Fe3MnB2 (Fmm2) was studied in DFT-PBEsol, where its E_form equals -0.38 eV/atom. rock-salt CuI was studied in PET-OMat-S (machine-learned potential) (remark: doubtful: it includes the strain energy of another functional's geometry), where its E_form equals -0.02 eV/atom. Experimentally, CuI (F-43m) has a formation enthalpy of -67.8 kJ/mol (298.15 K). Within DFT (LDA), Mg₄SnSiO₈ (F4̄3m) (remark: doubtful: it includes the strain energy of another functional's geometry) is found to have an E_form of -2.82 eV/atom. Within PET-OMat-S (machine-learned potential), Ga₃Li (Pm3̄m) is found to have an E_form of -0.18 eV/atom.